Ga<sub>2</sub>PSb (No. 160), +2.4% (0001) biaxial strain by LDA -> cell volume per atom 25 A^3/atom
TlGa2Al3As6 (P3m1) by PET-OMat-S (machine-learned potential) -> arithmetic mean of the Voigt and Reuss shear moduli 31.45 GPa, Hill Young's modulus E<sub>H</sub> 80.13 GPa, elastic stiffness constant C<sub>11</sub> 105.7 GPa, elastic stiffness constant C<sub>12</sub> 39.24 GPa, elastic stiffness constant C<sub>13</sub> 29.28 GPa, elastic stiffness constant C<sub>33</sub> 124.4 GPa